Computed values

r2SCAN shifted to the HSE06 gap gives CuMgP₄O₁₂ (space group #15) a long-wavelength refractive index of 1.58, an optical permittivity ε_opt of 2.49, a real part of the complex refractive index at 589 nm of 1.59, a long-wavelength birefringence of 0.028, a double refraction for 589 nm light of 0.030 and an Abbe number of 70.

r2SCAN shifted to the HSE06 gap predicts that Ac₂MnNpO₈ (space group #2) has a long-wavelength refractive index of 2.15, an optical permittivity ε_opt of 4.64, a real part of the complex refractive index at 589 nm of 2.26, a long-wavelength birefringence of 0.238, a double refraction for 589 nm light of 0.265 and a lowest photon energy with direct absorption coefficient α_dir ≥ 1 μm⁻¹ of 2.45 eV.